First-principles data

Calculations on LaPdGaSi (lanthanum palladium gallium silicide) (#160) with HSE06 (remark: doubtful: it includes the strain energy of another functional's geometry) yield an enthalpy of formation of -0.93 eV/atom.

With MACE-MPA-0 (machine-learned potential), we obtain for LaHfAs2 (R-3m) an enthalpy of formation of -1.28 eV/atom.

Calculations on Ni5PtB6 (nickel platinum boride) (#8) with HSE06 yield an enthalpy of formation of -0.11 eV/atom.

With MACE-MPA-0 (machine-learned potential), we obtain for NiCoSi2 (P21) an enthalpy of formation of -0.54 eV/atom.

With MS-PBEl, we obtain for the Ru-Cu-Al compound Ru4CuAl5 (#123) (remark: doubtful: it includes the strain energy of another functional's geometry) an enthalpy of formation of -0.66 eV/atom.

With PET-OMat-S (machine-learned potential), we obtain for the Sc-Co compound Sc3Co (#194) an enthalpy of formation of -0.01 eV/atom.

Calculations on chalcopyrite CuBSe2 with HSE06 yield an enthalpy of formation of -0.24 eV/atom.

Calculations on Ba2Sn3PbO6 (barium tin lead oxide) (#1) with LDA (remark: doubtful: it includes the strain energy of another functional's geometry) yield an enthalpy of formation of -1.99 eV/atom.